{"compound": "V", "space_group": "Im-3m", "system": "Cl trapped at a vacancy, Cl next to 10 V, including the vacancy's formation, Cl taken from Cl2 gas", "method": "DFT (r2SCAN)", "remark": "not checked against measurements; run without spin, though r2SCAN would give the crystal moments", "solution energy (without zero-point energy) [eV]": 0.96, "solution energy (with zero-point energy) [eV]": 0.97}
{"compound": "monoclinic hafnium oxide", "system": "C-Sc pair (C_{O}–Sc_{Hf}), charge +1, spin 1, on the O site with 3 Hf at a mean 2.08 Å, about C1 symmetry, nucleus: Hf with 7 O at 2.03 to 2.32 Å, 3.16 Å from the atom with the most spin", "method": "r2SCAN on HSE06 geometries", "remark": "the ground state is unsure; the isotropic part lacks core polarization", "isotropic ¹⁷⁷Hf hyperfine coupling a [MHz]": 16.8, "axial ¹⁷⁷Hf hyperfine coupling b (A∥ = a + 2b) [MHz]": 1.08}
{"compound": "rhombohedral InGaZnO4 (R3m) with La substituting for 11.1% of the Zn (1.4×10²¹ dopants per cm³)", "system": "crystal with Ga and Zn in separate layers, periodic array of neutral dopants, at the undoped r2SCAN lattice, no spin-orbit coupling", "method": "DFT (r2SCAN)", "remark": "not checked against measurements", "Fermi level above the conduction band edge (undoped host with as many electrons in jellium) [eV]": 1.344}
{"compound": "Si–O bond cleavage in SiH(GeH3)2-OH (a cluster model of SiGe) by HF in aqueous solution", "system": "3 further explicit waters, etchant at 1 mol/L, associative path", "method": "ωB97M-V/C-PCM//B3LYP-D4", "remark": "this method missed its lab check", "Gibbs energy of the reactant complex relative to the separated reactants (25 °C) [kJ/mol]": 28.2, "Gibbs energy of the first transition state relative to the separated reactants (Si-F forms and 2 H transfers, 25 °C) [kJ/mol]": 60.5, "Gibbs energy of the intermediate relative to the separated reactants (adduct, 25 °C) [kJ/mol]": 61.5, "Gibbs energy of the second transition state relative to the separated reactants (Si-O breaks and 2 H transfers, 25 °C) [kJ/mol]": 66.5, "Gibbs energy of the product complex relative to the separated reactants (25 °C) [kJ/mol]": 12.4}
{"compound": "the gas-phase dissociation LaCl2(NiPr2) → LaCl(NiPr2) + Cl", "method": "B2GP-PLYP-D3(BJ)//ωB97X-D3(BJ)", "remark": "not checked against measurements", "bond dissociation energy at 0 K [eV]": 5.37}
{"compound": "In2O3 with an amorphous structure", "system": "O atom (bonded to 4 In at 2.17 to 2.37 Å), defect-free, quenched sample 5", "method": "LAK on r2SCAN geometries", "remark": "such values missed their lab check; a learned potential made the glass", "quadrupole coupling C_Q of ¹⁷O [MHz]": -2.64}
{"compound": "IGZO (InGaZnO4)", "space_group": "P2/m", "system": "Al-Li pair (Al_{Zn}–Li_{Zn}), Ga and Zn ordered in rows, charge +1, spin 1/2, about C1 symmetry, nucleus: Zn with 4 O at 1.96 to 2.04 Å, 2.04 Å from the atom with the most spin", "method": "hybrid DFT (HSE06)", "quadrupole coupling eQVzz/h of ⁶⁷Zn [MHz]": 14.1, "field-gradient asymmetry η": 0.41, "net spin on the atom (in its Voronoi cell) [electrons]": -0.002, "net s spin on the atom (in its PAW sphere) [electrons]": -0.003, "net p spin on the atom (in its PAW sphere) [electrons]": -0.005, "net d spin on the atom (in its PAW sphere) [electrons]": 0.007}
{"compound": "non-crystalline In-Ga oxide of metal composition In:Ga = 3:1", "system": "Ga atom (neighbours O at 1.87, 1.87 and 1.93 Å; H at 1.54 Å; nearest metal In at 2.93 Å; 1.54 Å from the defect) at an O vacancy holding one H (charge 0; as H on metal; the missing O was bonded to 2 In and 1 Ga; nearest metals In at 2.0 Å, Ga at 2.2 Å, Ga at 2.9 Å, In at 3.3 Å and In at 3.6 Å)", "method": "LAK on r2SCAN geometries", "remark": "not checked against measurements; a learned potential made the glass; it may ionize in a larger cell; the isotropic part lacks core polarization; this form is never the stable one in HSE06", "isotropic ⁶⁹Ga hyperfine coupling [MHz]": 167, "principal ⁶⁹Ga hyperfine value (smallest in size) [MHz]": 158, "principal ⁶⁹Ga hyperfine value (middle in size) [MHz]": 159, "principal ⁶⁹Ga hyperfine value (largest in size) [MHz]": 182}
{"compound": "CaF2", "space_group": "Fm-3m", "system": "Be migration by the interstitial mechanism, path: the lowest for long-range travel, charge +2", "method": "hybrid DFT (HSE06)", "remark": "a rival form or path lies close; not checked against measurements", "migration volume (positive if pressure raises the barrier) [Å³]": 0.3, "slope of the migration barrier with tensile biaxial strain in the (001) plane (minimum over orientations) [meV/%]": -24, "slope of the migration barrier with tensile biaxial strain in the (001) plane (maximum over orientations) [meV/%]": 9, "slope of the migration barrier with tensile strain under uniaxial stress along [110] (minimum over orientations) [meV/%]": -33, "slope of the migration barrier with tensile strain under uniaxial stress along [110] (maximum over orientations) [meV/%]": 38}
{"compound": "polar o-HfO2 co-doped on the cation sublattice with Mg (3.12%) and Mo (3.12%)", "system": "stress-free, one quasi-random Hf30MgMoO64 cell, uniform polarization reversal with the polar and spacer layers swapping roles", "method": "DFT (LDA)", "remark": "not checked against measurements; another path to the same state is lower", "switching barrier [meV per formula unit]": 114.6}
{"compound": "non-crystalline In-Zn oxide of metal composition In:Zn = 1:5", "system": "Zn atom (bonded to 4 O; to 5 O without the defect; 2.17 Å from the defect) at an O vacancy (charge 0; the missing O was bonded to 1 In and 3 Zn; nearest metals In at 2.1 Å, Zn at 2.2 Å, Zn at 2.5 Å, Zn at 2.7 Å and Zn at 3.1 Å)", "method": "DFT (r2SCAN)", "remark": "not checked against measurements; a learned potential made the glass; it may ionize in a larger cell; with the core hole its sign may differ", "initial-state Zn 1s binding-energy shift (relative to its element's mean in the defect-free film) [eV]": 0.43, "initial-state Zn 1s binding-energy shift (relative to the same atom without the defect) [eV]": 0.47}
{"compound": "non-crystalline In-Ga oxide of metal composition In:Ga = 1:2", "system": "In atom (bonded to 5 O; 3.90 Å from the defect) at an O vacancy (charge +2; the missing O was bonded to 1 In and 3 Ga; nearest metals Ga at 1.8 Å, Ga at 2.3 Å, In at 2.8 Å, Ga at 3.2 Å and Ga at 3.5 Å)", "method": "HSE06 on r2SCAN geometries", "remark": "such values missed their lab check, which had only other elements; a learned potential made the glass; the sign means little, as η is near 1", "quadrupole coupling C_Q of ¹¹⁵In [MHz]": -181}
{"compound": "polar orthorhombic (Pca21) ZrO2 with Sc on 6.25% of the cation sites and Cl on 3.12% of the anion sites", "system": "stress-free, one quasi-random Zr30Sc2O62Cl2 cell", "method": "DFT (LDA)", "remark": "not checked against measurements", "mean optical permittivity": 5.54}
{"compound": "bare Ta(110)", "system": "ordered monolayer of the sulfonic acid C18H38O3S (R-SO3H → RSO3* + ½ H2, R = octadecyl), 4.35 molecules per nm², 1 per cell", "method": "rev-vdW-DF2", "remark": "not checked against measurements", "reaction energy per molecule (from the uncoated surface and the gas, negative if favourable) [eV]": -3.91, "reaction energy per area (from the uncoated surface and the gas, negative if favourable) [eV/nm²]": -17.0, "work function of the uncoated surface [eV]": 5.04}
{"compound": "bare Co(0001)", "system": "ordered monolayer of the alcohol C18H38O (R-OH → RO* + ½ H2, R = octadecyl), 3.81 molecules per nm², 1 per cell", "method": "optB88-vdW on rev-vdW-DF2 geometries", "remark": "not checked against measurements; uncertain by about 0.2 μB", "change in the ferromagnetic slab's spin moment on coating [μB per molecule]": 0.0}
{"compound": "germanium (Ge)", "system": "In at a substitutional site (In_{Ge}), charge -1", "method": "PBEsol (partly with r2SCAN force constants) + T-matrix", "remark": "not checked against measurements; the host's gap nearly or wholly closes in this functional", "lowest resonant phonon-scattering frequency (sharp or broad, from the scattering phase shifts) [THz]": 1.7}